DFT results

r2SCAN+rVV10 run on Cu (111), bare, inhibitor layer of octylphosphonic acid (bound by OctPO3H2 → PC8H18O3* + ½ H2), slab cell with a surface area of 1.48 nm² (remark: this method missed its lab check on layers' densities and losses) finished: incremental reaction energy per molecule from 4 to 4.7 molecules per nm² = -1.75 eV, incremental reaction energy per molecule from 4.7 to 5.4 molecules per nm² = -1.61 eV, incremental reaction energy per molecule from 5.4 to 6.1 molecules per nm² = 0.81 eV